Simulation summary

PBEsol gives Sn₃Sb₂Te₆ in C2/m, monoclinic (+1% (010) biaxial strain) a DOS within ~0.4 eV of EF of 0.347 states/eV per atom, an energy relative to the unstrained structure of 1.975 meV atom⁻¹ and an average in-plane stress (σxx + σyy)/2 (tensile > 0) of 1.024 GPa.
r²SCAN+rVV10 gives FeCoSn₂ in P6/mmm, hexagonal (+3.6% (0001) biaxial strain) a DOS within ~0.4 eV of EF of 0.692 states/eV per atom, a spin polarization P close to the Fermi level of -32.28 % and a largest atomic spin magnetic moment of 2.724 μB.
AM05 predicts that MoP in P6₃/mmc, hexagonal has a DOS within ~0.4 eV of EF of 0.437 states/eV per atom.
PBEsol gives Be₁₂Pt in I4/mmm, tetragonal (uniaxially strained by +2.25% along [001], zero transverse strain) a DOS within ~0.4 eV of EF of 0.155 states/eV per atom.
AM05 predicts that AuCu₉Ga₂ in P3m1, trigonal ((0001) biaxial strain, ε∥ = +1.6%, ε⊥ = 0) (remark: doubtful) has a DOS within ~0.4 eV of EF of 0.321 states/eV per atom.
PBEsol gives Si₇C₄Ge₃ in R3m, rhombohedral a DOS within ~0.4 eV of EF of 0.221 states/eV per atom.
PBE predicts that PbSi₅C₅Sn in P3m1, trigonal (with the lattice vectors of GeSi₅C₅Sn) has a DOS within ~0.4 eV of EF of 0.174 states/eV per atom.
r²SCAN gives Mn2ZnS3 in C2/m (C2/m order) (remark: not the ground state) a DOS within ~0.4 eV of EF of 0.140 states/eV per atom, a spin polarization P close to the Fermi level of 30.23 % and a largest atomic spin magnetic moment of 4.311 μB.
LDA gives NiFe in R-3m a DOS within ~0.4 eV of EF of 1.296 states/eV per atom, a spin polarization P close to the Fermi level of -19.16 % and a largest atomic spin magnetic moment of 2.179 μB. In experiments on Fe0.5Ni0.5 (alloy, Fm-3m), the ordered moment is 2.54 μB (single crystal, for Fe, 300 K, disordered, neutron scattering).
optB88-vdW predicts that MoW₃Te₈ in Pm, monoclinic has a DOS within ~0.4 eV of EF of 0.304 states/eV per atom.
PBE gives WTiO₄ in P-42₁m, tetragonal (remark: doubtful: the average over energy may be far from the value at the Fermi level itself, and can even change the other way) a DOS within ~0.4 eV of EF of 0.492 states/eV per atom.
AM05 predicts that HfNbTi₂O₈ in Pmmm, orthorhombic (at a pressure of 8 GPa) has a DOS within ~0.4 eV of EF of 0.393 states/eV per atom.
PBEsol predicts that FeNi₂O₄ in Fd-3m, cubic ((001) biaxial strain, ε∥ = +1.5%, ε⊥ = 0) (remark: doubtful) has a DOS within ~0.4 eV of EF of 0.798 states/eV per atom, an energy relative to the unstrained structure of 5.706 meV atom⁻¹ and an average in-plane stress (σxx + σyy)/2 (tensile > 0) of 6.934 GPa.
MS2 gives Ge₈Si₇C in Cm, monoclinic (at a pressure of 6 GPa) a DOS within ~0.4 eV of EF of 0.053 states/eV per atom.
r²SCAN predicts that MoWN₂ in P-6, hexagonal (with the lattice vectors of ZrWN₂) has a DOS within ~0.4 eV of EF of 0.861 states/eV per atom.
TPSS predicts that C14 ZrMn2 in P63/mmc has a DOS within ~0.4 eV of EF of 1.188 states/eV per atom, a spin polarization P close to the Fermi level of 15.49 % and a largest atomic spin magnetic moment of 1.241 μB.